Calculated properties

| formula | symmetry | system | method | remark | pair interaction energy E_int (negative values indicate attraction) [eV] |
|---|---|---|---|---|---|
| Zn2Pt19Ag15 | No. 1 | pair in the close arrangement | HSE06 | doubtful: it includes the strain energy of another functional's geometry | -0.230 |